Calculated properties

r²SCAN+rVV10 with HSE06 band edges predicts that a Te vacancy defect (Vac_Te) in CdZnTe₂ (P3m1) (1b site (1/3, 2/3, 0.85), under the growth conditions most favorable for the defect) (remark: further charges may be stable) has a formation energy ΔEf with the Fermi level at the center of the bandgap of 0.95 eV.
DFT (r2SCAN) predicts that the (111) surface of Ti4Cu2O (Fd-3m) (ending in 3 Cu over 3 Ti) has an E_vac − EF of 4.39 eV.
DD-RSH-CAM gives Mn on Sb's site in K3Cd2SbO6 (C2/m) a (2+/1+) charge transition level above the VBM of 0.54 eV, a (2+/1+) charge transition level below the CBM of 4.36 eV, a (1+/0) charge transition level above the VBM of 1.59 eV, a (1+/0) charge transition level below the CBM of 3.31 eV, a (0/1-) charge transition level above the VBM of 2.03 eV and a (0/1-) charge transition level below the CBM of 2.87 eV.
DFT (r2SCAN) predicts that the (001) surface of Fe6GaSi (P4/mmm) (ending in 2 Fe over FeSi) has an E_vac − EF of 3.88 eV.
DFT (r2SCAN) gives a neutral S vacancy defect (Vac_S) in La₆MnGe₂S₁₄ (P3) (Wyckoff position 1b at (1/3, 2/3, 0.21), in the S-rich limit) a defect formation energy of 1.87 eV.
hybrid DFT (HSE06) predicts that a Ga atom occupying a Si lattice site paired with a P atom occupying a Si lattice site (Ga_Si–P_Si) in zinc blende SiGe (long-range-ordered alloy) (remark: Ga_Si–P_Si(0) can rearrange into a lower defect; P_Si(+1) can rearrange into a lower defect) has an Eb (isolated defects minus complex) for Ga_Si¹⁻ + P_Si¹⁺ -> (Ga_Si-P_Si)⁰ of 0.30 eV.
DFT (r2SCAN) predicts that the gadolinium dodecaboride (110) surface (Fm3̄m) (outermost layer a half-occupied layer of GdB₂, subsurface 5 B) has a local moment on the gadolinium atoms nearest the surface of 6.94 Bohr magnetons.
DFT (r2SCAN) gives a random alloy of Mn0.5Sc0.5IrSi (Pnma) a formation energy from the elements of -0.95 eV per atom.
DFT (r2SCAN) predicts that the Ni₃Ir₂ (101̄1) surface (R3̄m) (outermost layer a half-occupied layer of Ni, subsurface Ni and Ir) has a direction-averaged surface stress (tensile positive) of 1.9 N/m.
r²SCAN with HSE06 band edges gives Al on Mg's site in Mg2SeS (R-3m) (in the growth that favours it most) a formation energy ΔEf with the Fermi level at the center of the bandgap of 0.21 eV.
r²SCAN with HSE06 band edges gives a Zr atom occupying an Y lattice site (Zr_Y) in Y₂OS₂ (P2₁/c) (4e site (0.08, 0.14, 0.32)) (remark: further charges may be stable) a (1+/0) charge transition level above the VBM of 2.77 eV and a (1+/0) charge transition level below the CBM of 0.81 eV.
r²SCAN+rVV10 predicts that the copper indium diselenide (100) surface (P4̄m2) (outermost layer a half-occupied layer of CuSe, subsurface InSe) has a direction-averaged surface stress (tensile positive) of 0.4 N/m.
r²SCAN with HSE06 band edges predicts that a Mg-on-Sn antisite (Mg_Sn) in Mg₂SnGeN₄ (Pmn2₁) (in equilibrium with the host's decomposition products) has a formation energy ΔEf with the Fermi level at the center of the bandgap of 2.67 eV.
DD-RSH-CAM predicts that a Mg-on-Ba antisite (Mg_Ba) in BaMg₂P₂ (P3̄m1) (remark: further charges may be stable) has a (3+/2+) charge transition level above the VBM of 0.03 eV, a (3+/2+) charge transition level below the CBM of 1.95 eV, a (2+/0) charge transition level above the VBM of 0.29 eV and a (2+/0) charge transition level below the CBM of 1.70 eV.
hybrid DFT (HSE06) gives a vacancy of Ge next to a vacancy of O in α-quartz GeO2 (P3121) (remark: the host may rearrange around v_Ge–v_O(0); v_Ge–v_O(0) may not be converged; v_Ge–v_O can rearrange into a lower defect; v_Ge can rearrange into a lower defect) an Eb (isolated defects minus complex) for Fermi level in the middle of the gap of 3.80 eV and an Eb (isolated defects minus complex) for neutral defects of 3.80 eV.
hybrid DFT (HSE06) gives the (010) surface of MgNb2O4 (Pbcm) (ending in half a plane of Mg over 2 O, 2 Nb, 2 O, Mg and 2 O, from the bulk band edges) an electron affinity (EA) of 0.02 eV.